Calculated properties

LiAgPb<sub>2</sub>I<sub>6</sub> (R3, rhombohedral), at 8 GPa; r²SCAN; unit-cell parameter a: 7.438 Å; unit-cell edge length c: 19.09 Å; mass density: 7.029 g cm⁻³; ⟨d<sub>NN</sub>⟩: 2.820 Å; minimum first-shell coordination distance d<sub>min</sub> of I: 2.732 Å; distance from I to its farthest first-shell neighbor: 3.167 Å